DFT results

Calculations on As substituting for O (4-fold site) in orthorhombic LaYO3 (Pnma) (1 in 24) with r2SCAN yield a ΔE_sub of 7.47 eV.

With AM05, we obtain for Ir substituting for Co in Ta2Co (I4/mcm) (1 in 8) a DOS near EF (about ±0.4 eV) of 0.922 states/eV per atom.

With SevenNet-0 (machine-learned potential), we obtain for trigonal Au2In6Sn (No. 164) a cell volume per atom of 27.1 Å³/atom.

With r2SCAN+SOC, we obtain for tetragonal Ba2Pd4AuSn3 (No. 115) a DOS near EF (about ±0.4 eV) of 0.514 states/eV per atom.

Calculations on the (10-10) facet of hexagonal TaCrAlC (No. 186) (thickness t = 10.3 Å) with PET-OMat-S (machine-learned potential) yield a specific surface energy of 2.60 J/m2.

With LDA, we obtain for the (11-20) facet of rhombohedral Pb3Sn2STe4 (No. 160) (thickness t = 4.4 Å) an IP of 4.85 eV.

With r2SCAN, we obtain for Pd substituting for Pt in Ca2PtNiN (P4/mmm) (1 in 6) a DOS near EF (about ±0.4 eV) of 0.371 states/eV per atom.

Calculations on orthorhombic BaSrNiO4 (No. 63) with PBEsol yield a cell volume per atom of 13.3 Å³/atom.